crystal  symmetry  case  method  remark  result
BaAu3Ge  I4mm  (100) surface, 11.9 Å film  DFT-PBEsol  -  specific surface energy 0.76 J/m²
Al₂NP  P4̄m2, no. 115  germanium replacing nitrogen (Ge_N), 1/8 substitution  SCAN+rVV10  doubtful: it includes the strain energy of another functional's geometry  substitutional energy 3.13 eV
Mg₃RuPd₂Sn₃  P6̄2m, no. 189  -  DFT-HSE06  doubtful: it includes the strain energy of another functional's geometry  heat of formation -0.53 eV/atom
Lu3In5  Cmmm  -  DFT-r2SCAN  -  heat of formation -0.47 eV/atom
Cd4Se3Te  Amm2  Sb substituting for Te, 1 in 4  PET-OMAD-S+D3(BJ) (machine-learned potential)  -  substitutional energy 1.51 eV
Hf₃Cu₄Si₂  P6̄2m, no. 189  -  r2SCAN+SOC  doubtful: it includes the strain energy of another functional's geometry  heat of formation -0.53 eV/atom
In₅AlP₂As₄  P3m1, no. 156  neutral arsenic vacancy defect (Vac_As) (site 4 of 4), 48-site supercell, all Δμ = 0 relative to the elemental phases  DFT (LDA)  doubtful: it includes the strain energy of another functional's geometry  defect formation energy 2.69 eV
NaUO4  R-3m  -  DFT-HSE06  -  N(E) within ~0.4 eV of EF 0.182 states/eV per atom
Sr2Zr3O8  C2/m  S substituting for O (site 1 of 3), 1 in 16  DFT-HSE06  -  calculated maximum gap around the Fermi energy 4.742 eV; calculated occupied-unoccupied gap 4.742 eV
HgTl  -  (110) thin film, approximately 11 Å thick  PBEsol+D3(BJ)  doubtful  N(E) within ~0.2 eV of EF 0.469 states/eV per atom
TaW₄N₅  Cm, no. 8  -  r2SCAN+SOC  -  N(E) within ~0.4 eV of EF 0.462 states/eV per atom
RhNiCu₂  R3̄m, no. 166  neutral nickel vacancy defect (Vac_Ni), cell size N_atoms = 36  DFT-PBEsol  -  mean outward NN displacement Δr around the defect -0.005 Å; maximum host-atom displacement 0.052 Å